Computed values

DFT-PBEsol run on (11-20) wurtzite aluminium nitride surface, film 4.7 angstroms in thickness finished: surface energy = 2.51 J/m²
DFT-PBE run on (010) SnPb4Se5 surface (R-3m), film 6.4 angstroms in thickness (remark: doubtful: it includes the strain energy of another functional's geometry) finished: surface energy = 0.46 J/m²
DFT-r2SCAN run on TaNb2Al9 (Immm), neutral H interstitial, 36-atom cell (remark: doubtful: the average over energy may be far from the value at the Fermi level itself, and can even change the other way) finished: density of states within about 0.4 eV of the Fermi level = 0.152 states/eV per atom
PET-OMat-S (machine-learned potential) run on (110) TaTiO4 surface (I4_1md), film 4.8 angstroms in thickness finished: surface energy = 0.97 J/m²
HSE06@PBE run on (010) Pt2GeCO2 surface (Pc), film 10.8 angstroms in thickness finished: ionization energy = 6.56 eV
DFT-PBEsol run on (10-10) hexagonal indium(III) nitride surface, film 6.1 angstroms in thickness finished: electron affinity = 4.62 eV; vs experiment: InN (P63mc): electron affinity 5.8 eV (approximate value)
DFT-PBE run on (11-20) Zn2MgTe3 surface (P3m1), film 4.4 angstroms in thickness finished: calculated smallest direct gap = 2.504 eV
DFT-PBEsol run on IrCo (P4/mmm) finished: bulk modulus = 320 GPa
DFT-r2SCAN run on 3R-calcium disilicide, Vac_Si^0, in-plane strain: -1.2% biaxial, plane: (0001), cell size: 48 atoms, μ_Si at the Si-rich limit finished: formation energy = 2.70 eV
PET-MAD-S 1.6 (machine-learned potential) run on Mo5W2 (R-3m) finished: lowest optical phonon at the zone centre (negative if imaginary) = 125.7 cm⁻¹
DFT-PBE run on (11-20) In2CS surface (R3m), film 3.8 angstroms in thickness finished: ionization energy = 5.18 eV
DFT-PBE run on vysotskite (PdS) (P42/m), Se substituting for S, 1 in 16 finished: lattice constant a = 6.541 Å, lattice constant c = 6.699 Å, mean distance from the doped site to its 4 nearest neighbours = 2.451 Å, change in volume per atom = 0.917 %
DFT-PBEsol run on (11-20) CdMgAsCl surface (P3m1), film 6.6 angstroms in thickness finished: electron affinity = 4.45 eV
PBEsol+D3(BJ) run on AlGa4P4As (Cm), Vac_Ga^0 (site 3 of 4), relative to the pure elements, supercell of 30 atoms (remark: doubtful: it includes the strain energy of another functional's geometry) finished: formation energy = 4.69 eV
PW91 run on (010) WZrGe2Si2 surface (Amm2), film 9.5 angstroms in thickness (remark: doubtful: it includes the strain energy of another functional's geometry) finished: surface energy = 1.41 J/m²
DFT-PBE run on 4H-germanium (P6_3/mmc), Ga_Ge (site 2 of 2), 3.12% Ga doping, -3% biaxial strain in the (0001) plane finished: lattice constant a = 3.951 Å, lattice constant c = 13.51 Å, mean distance from the doped site to its 4 nearest neighbours = 2.435 Å, change in volume per atom = 0.150 %
revPBE run on (100) ordered Zr0.5Ti0.5O2 surface (C2/m), film 5.1 angstroms in thickness finished: electron affinity = 3.10 eV
MACE-MPA-0 (machine-learned potential) run on PbCdTe2 (R-3m) finished: volume = 31.9 Å³ per atom
SCAN run on zinc-blende BP (F-43m), (110) surface, 6.4 Å film finished: ionization energy = 5.97 eV
DFT-PBEsol run on (001) MnLaSi2 surface (Cmcm), film 10.0 angstroms in thickness finished: mean distance to the nearest neighbour = 2.519 Å, distance between the film's outermost nuclei = 8.221 Å, shortest distance between two atoms = 2.307 Å
TPSS run on HfZrCN (R3m), W substituting for Zr, 1 in 7 finished: density of states within about 0.4 eV of the Fermi level = 0.235 states/eV per atom
vdW-DF run on (11-20) MoWC surface (P3m1), film 7.6 angstroms in thickness finished: density of states within about 0.2 eV of the Fermi level = 0.714 states/eV per atom
MACE-MPA-0 (machine-learned potential) run on MnKCsH6 (F-43m) finished: formation energy = -0.16 eV per atom
DFT-PBEsol run on ordered Hf0.25Ti0.75N (C2/m), Hf_Ti^0 (site 1 of 2), supercell size: 32 atoms finished: density of states within about 0.4 eV of the Fermi level = 0.388 states/eV per atom